## hexagonal AuZn5 intermetallic (space group P-62m, hexagonal), (0001)-plane biaxial strain: -1.5%, cell clamped out of plane
r²SCAN results
density of states within about 0.2 eV of the Fermi level: 0.166 states/eV per atom
energy relative to the unstrained cell: 5.620 meV/atom
mean in-plane stress, positive in tension: -4.258 GPa

## monoclinic Ta2Nb2Pt intermetallic (space group Cm, monoclinic), +3.6% uniaxial deformation along [010], cell otherwise fixed
BEEF-vdW results
density of states within about 0.2 eV of the Fermi level: 0.866 states/eV per atom
energy relative to the unstrained cell: 17.36 meV/atom
uniaxial stress, positive in tension: 8.743 GPa

## BaGaGe (space group P-6m2), on the lattice of BaAuGe
SCAN results
density of states within about 0.2 eV of the Fermi level: 0.487 states/eV per atom
mean Fermi velocity: 5.633 10⁵ m/s

## tetragonal zirconium arsenide Zr2As (space group I4/mmm, tetragonal), +2% uniaxial deformation along [001], cell otherwise fixed
PBEsol+SOC results
density of states within about 0.2 eV of the Fermi level: 0.624 states/eV per atom

## AlB2-type vanadium diboride
HSE12s results
density of states within about 0.2 eV of the Fermi level: 0.301 states/eV per atom
mean Fermi velocity: 6.171 10⁵ m/s

## orthorhombic NbPt intermetallic (space group Amm2, orthorhombic)
LDA results
density of states within about 0.2 eV of the Fermi level: 1.056 states/eV per atom

## B2 NiMn, uniaxially strained by +3% along [111]
PBEsol results
density of states within about 0.2 eV of the Fermi level: 0.785 states/eV per atom
mean Fermi velocity: 3.232 10⁵ m/s
spin polarisation near the Fermi level: -64.54 %
largest spin moment on one atom: 3.445 μB
energy relative to the unstrained cell: 8.711 meV/atom
uniaxial stress, positive in tension: 7.628 GPa

## tetragonal Zr2SnAsTe2 (space group P-4m2, tetragonal)
r2SCAN+D3(BJ) results
density of states within about 0.2 eV of the Fermi level: 0.346 states/eV per atom

## C54 titanium disilicide, +2.4% uniaxial deformation along [100], cell otherwise fixed
PBEsol results
density of states within about 0.2 eV of the Fermi level: 0.366 states/eV per atom
energy relative to the unstrained cell: 7.882 meV/atom
uniaxial stress, positive in tension: 7.285 GPa

## Ti2HfMo2 (space group R-3m)
LDA results
density of states within about 0.2 eV of the Fermi level: 1.230 states/eV per atom

## hexagonal Hf2GeN (space group P6_3/mmc, hexagonal), (0001)-plane biaxial strain: +2.4%, cell clamped out of plane
HSE06 results
density of states within about 0.2 eV of the Fermi level: 0.324 states/eV per atom
energy relative to the unstrained cell: 20.08 meV/atom
mean in-plane stress, positive in tension: 8.358 GPa

## rhombohedral barium nickel bromide BaNiBr6 (space group R-3m, rhombohedral)
PBEsol results
density of states within about 0.2 eV of the Fermi level: 0.360 states/eV per atom
shear modulus (Hill average): 11.54 GPa
Young's modulus (Hill average): 29.89 GPa
elastic constant C11: 30.21 GPa
elastic constant C12: 14.78 GPa
elastic constant C13: 21.21 GPa

## Mn5Si (space group Cmmm), at 4 GPa
AM05 results
density of states within about 0.2 eV of the Fermi level: 1.224 states/eV per atom
spin polarisation near the Fermi level: 43.06 %
largest spin moment on one atom: 2.119 μB

## tetragonal Ir5Ni intermetallic (space group P4/mmm, tetragonal)
r2SCAN+SOC results
density of states within about 0.2 eV of the Fermi level: 0.948 states/eV per atom

## orthorhombic CaIrRh intermetallic (space group Imma, orthorhombic)
WC results
density of states within about 0.2 eV of the Fermi level: 0.965 states/eV per atom

## cubic lutetium nickel germanide LuNi4Ge (space group F-43m, cubic), lattice parameters set to LuNi4Sn values
r²SCAN results
density of states within about 0.2 eV of the Fermi level: 0.846 states/eV per atom
Drude plasma energy (mean over directions): 3.125 eV
resistivity times mean free path, ρλ (mean over directions): 14.85 10⁻¹⁶ Ω m²

## tetragonal Ni2Al3 intermetallic (space group I4/mmm, tetragonal)
LDA results
density of states within about 0.2 eV of the Fermi level: 0.265 states/eV per atom

## tetragonal iridium nickel gallium boride IrNi2GaB (space group P4/mmm, tetragonal)
HSE06 results
density of states within about 0.2 eV of the Fermi level: 0.362 states/eV per atom

## hexagonal Hf2Ta2Al3 intermetallic (space group P6/mmm, hexagonal)
PBEsol results
density of states within about 0.2 eV of the Fermi level: 0.713 states/eV per atom
shear modulus (Hill average): 84.90 GPa
Young's modulus (Hill average): 214.0 GPa
elastic constant C11: 303.8 GPa
elastic constant C12: 72.03 GPa
elastic constant C13: 87.64 GPa

## cubic lithium ruthenium silicide LiRu2Si (space group Fm-3m, cubic), lattice parameters set to LiCo2Si values
HSE06 results
density of states within about 0.2 eV of the Fermi level: 0.602 states/eV per atom
mean Fermi velocity: 7.770 10⁵ m/s

## orthorhombic YRhPtPd intermetallic (space group Pmmm, orthorhombic), lattice parameters set to ScRhPtPd values
r2SCAN+SOC results
density of states within about 0.2 eV of the Fermi level: 0.911 states/eV per atom
mean Fermi velocity: 3.776 10⁵ m/s

## tetragonal Tl2At3 (space group I4_1/amd, tetragonal)
r²SCAN results
remark: doubtful: the k-mesh, or the interpolation on it, may be too coarse
density of states within about 0.2 eV of the Fermi level: 0.121 states/eV per atom

## orthorhombic zirconium monoboride (space group Cmcm, orthorhombic)
LDA results
density of states within about 0.2 eV of the Fermi level: 0.724 states/eV per atom
mean Fermi velocity: 3.841 10⁵ m/s

## monoclinic Zn3Al intermetallic (space group C2/m, monoclinic)
LDA results
density of states within about 0.2 eV of the Fermi level: 0.275 states/eV per atom
mean Fermi velocity: 13.55 10⁵ m/s